{"formula": "the aqueous cleavage of the Si-O bond of SiH2(OH)-OSiH3 (a cluster model of hydrogen silsesquioxane) by water (helped by H3PO4)", "case": "3 further explicit waters, etchant at 1 mol/L, associative path", "xc": "PBE0-D3(BJ)/SMD//B3LYP-D4", "remark": "this method missed its lab check", "Δ‡G at 25 °C (greatest increase from the reactants or any preceding local minimum) [kJ/mol]": 64.7, "lg(k/s⁻¹) per bond from Eyring theory at 25 °C and c(etchant) = 1 mol/L": 1.5}